Task: estimate the SCAN result for As substituting for Si (AsSi) (site 1 of 2) in tetragonal P4PdSi3 (space group #121) (on 1 of 12 sublattice sites).
Answer: energy of substitution 1.93 eV

Task: estimate the HSE06 result for Al substituting for Hg (site 4 of 4) in Hg3Se2Te (space group Pmm2) (1 in 12) (remark: doubtful).
Answer: energy of substitution -0.93 eV

Task: estimate the SevenNet-l3i5 (machine-learned potential) result for Ga substituting for Al (GaAl) in tetragonal AlCo2Ta2 (space group #127) (on 1 of 6 sublattice sites) (remark: doubtful: it relaxed to a cell whose proportions differ from the given one's by over 8%).
Answer: energy of substitution 0.33 eV

Q: What does r2SCAN-L give for Sb substituting for Sn (site 3 of 3) in Au5InSn6 (space group P-3m1) (1 in 18) (remark: doubtful: it includes the strain energy of another functional's geometry)?
A: The energy of substitution is 0.22 eV.

Task: estimate the MS1 result for Sn substituting for In (6-fold site) in In3S4 (space group I41/amd) (1 in 12) (remark: doubtful: it includes the strain energy of another functional's geometry).
Answer: energy of substitution 0.18 eV

Q: What does PET-OMat-S (machine-learned potential) give for Mn substituting for Mo (MnMo) in CGaMo2 MAX phase (on 1 of 16 sublattice sites)?
A: The energy of substitution is 0.17 eV.

Task: estimate the r2SCAN+D3(BJ) result for Ir substituting for W (IrW) in 2H-Se2W (on 1 of 8 sublattice sites).
Answer: energy of substitution 3.04 eV

Q: What does PBEsol give for Te substituting for Se (TeSe) (site 2 of 3) in triclinic Pb7S4Se3 (space group #1) (on 1 of 6 sublattice sites)?
A: The energy of substitution is 0.66 eV.

Task: estimate the r2SCAN result for Sn substituting for Bi in Ba2ScBiO6 (space group Fm-3m) (1 in 4).
Answer: energy of substitution -0.98 eV

Q: What does PET-OMAD-S (machine-learned potential) give for Zr substituting for Sc (ZrSc) in rhombohedral BiPSc2 (space group #166) (on 1 of 14 sublattice sites)?
A: The energy of substitution is 0.35 eV.

Task: estimate the HSE06 result for Ir substituting for Pt in ZrPt2Ag (space group I4/mmm) (1 in 16).
Answer: energy of substitution 0.72 eV

Q: What does PBEsol give for Al substituting for Sn (AlSn) (site 3 of 3) in monoclinic ordered Sn0.375Ge0.625 (space group #8) (on 1 of 12 sublattice sites)?
A: The energy of substitution is 0.05 eV.

Q: What does r2SCAN+SOC give for Zn substituting for Al (ZnAl) in hexagonal AlNbNi2 (space group #194) (on 1 of 8 sublattice sites)?
A: The energy of substitution is 0.91 eV.

Q: What does PBEsol give for In substituting for Ge (In_Ge) (next to 1 Ge, 4 Si, 1 V and 4 W) in tetragonal Ge3Si3VW2 (space group #107) (on 1 of 12 sublattice sites)?
A: The energy of substitution is 1.59 eV.

Task: estimate the r2SCAN+SOC result for Cd substituting for In (CdIn) in monoclinic InLa3Mg2 (space group #12) (on 1 of 4 sublattice sites) (remark: doubtful: it includes the strain energy of another functional's geometry).
Answer: energy of substitution 0.60 eV

Task: estimate the LDA result for Ge substituting for Al (GeAl) (site 2 of 4) in trigonal Al4As5In2Sb (space group #156) (on 1 of 16 sublattice sites) (remark: doubtful: it includes the strain energy of another functional's geometry).
Answer: energy of substitution 1.54 eV